Simulation summary

elementary step Mo(C$_{2}$H$_{4}$)F$_{4}$* + * → MoF$_{4}$* + C$_{2}$H$_{4}$* on Mo(110) by optB88-vdW//rev-vdW-DF2 (remark: the same calculation in rev-vdW-DF2 missed its lab check; the saddle has no imaginary mode on a rigid slab) => forward barrier E$_{a}$,fwd, referenced to the adsorbed reactant 0.70 eV
reaction Ru(Me-amd)2(CO)2* → Ru(Me-amd)(CO)2* + Me-amd* on Ru(0001) precovered with 10.1 H per nm², 1.59 nm² cell, Me-amd: N,N'-dimethylacetamidinate by r2SCAN+rVV10//rev-vdW-DF2 (remark: the same calculation in rev-vdW-DF2 missed its lab check on clean surfaces' barriers; the search may have missed a lower arrangement of the layer; DFT didn't follow the whole path) => forward barrier E$_{a}$,fwd, referenced to the adsorbed reactant 0.30 eV, apparent activation energy relative to the gas-phase reactant -3.31 eV